{"formula": "HfZrO4", "sg": "Pc", "case": "Al on Hf's site next to N on O's site, polar orthorhombic phase, Hf and Zr in alternate (001) planes, charge +3, spin 1/2, on the O site with 2 Hf and 1 Zr at a mean 2.11 Å, about C1 symmetry, nucleus: Zr with 7 O at 2.09 to 2.28 Å, 3.19 Å from the atom with the most spin", "xc": "r2SCAN on HSE06 geometries", "remark": "the isotropic part is numerically unsure by about 3 MHz; the isotropic part lacks core polarization; in a test radical the isotropic part was over 25% off the all-electron value", "a_iso(⁹¹Zr) [MHz]": -8.83}
{"formula": "In-Zn-O in the amorphous phase (In:Zn at. ratio 1:2)", "case": "Zn atom (bonded to 4 O; 2.76 Å from the defect) at an O vacancy holding one H (charge +1; as H on metal; the missing O was bonded to 1 In and 3 Zn; nearest metals Zn at 1.9 Å, Zn at 1.9 Å, In at 2.4 Å, Zn at 2.8 Å and In at 3.0 Å)", "xc": "DFT (r2SCAN)", "remark": "not checked against measurements; a learned potential made the glass; includes a lasting rearrangement of the glass; without the cell's charged background, about 0.2 eV higher per unit of positive charge; with the core hole its sign may differ", "Zn 1s binding energy shift in the initial-state approximation, relative to the Zn mean in the pristine film [eV]": -0.17, "initial-state Zn 1s core-level shift (CLS) from the same atom's binding energy in the pristine structure [eV]": -0.06}
{"formula": "amorphous In-Zn oxide (In:Zn = 5:1)", "case": "In atom (bonded to 5 O; 3.56 Å from the defect) at interstitial H (charge -1; as H on metal; nearest metals In at 1.8 Å, In at 1.9 Å, Zn at 2.2 Å, Zn at 3.5 Å and In at 3.5 Å)", "xc": "HSE06 on r2SCAN geometries", "remark": "such values missed their lab check, which had only other elements; a learned potential made the glass; usually not the lowest form at this charge", "C_Q (e²qQ/h) of ¹¹⁵In [MHz]": -257}
{"formula": "Ga-Zn-O in the amorphous phase (Ga:Zn at. ratio 5:1)", "case": "Zn atom (bonded to 3 O; to 4 O without the defect; 1.59 Å from the defect) at an O vacancy (charge 0; the missing O was bonded to 2 Ga and 1 Zn; nearest metals Zn at 1.6 Å, Ga at 1.7 Å, Ga at 1.7 Å, Ga at 3.2 Å and Ga at 3.7 Å)", "xc": "HSE06 on r2SCAN geometries", "remark": "such values missed their lab check; a learned potential made the glass", "nuclear quadrupole coupling constant C_Q of ⁶⁷Zn [MHz]": 23.2}